| compound | symmetry | functional | result |
|---|---|---|---|
| monoclinic Sn2MnF6 | C2/c, no. 15 | r2SCAN+U+rVV10 | mean electron mass 1.00 electron masses |
| tetragonal GaIn2Sc3 | P4/mmm, no. 123 | DFT-r2SCAN | computed band gap 0.00 eV |